According to r2SCAN+rVV10, Ra2RuBr6 [Fm-3m, No. 225] has a net magnetization of 0.00 μ_B/atom.

At the DFT (r2SCAN) level, D022 vanadium trialuminide [I4/mmm, No. 139] shows a net magnetization of 0.00 μ_B/atom.

At the hybrid DFT (HSE06) level, Tl2PbF6 [P-3m1, No. 164] shows a net magnetization of 0.00 μ_B/atom.

According to DFT (r2SCAN), K2Cu3ScO6 [R-3m, No. 166] has a net magnetization of 0.00 μ_B/atom.